| Formula | Space group | System | Method | Result |
|---|---|---|---|---|
| (100)-oriented ordered Sr₀.₅Ca₀.₅TiO₃ surface | I4̄2m | 5.4 Å film | BEEF-vdW | electron affinity 2.7 eV |
| MgScPtAu | F4̄3m | Au-site Ag, 1 in 16 | r2SCAN | substitution energy 0.8 eV |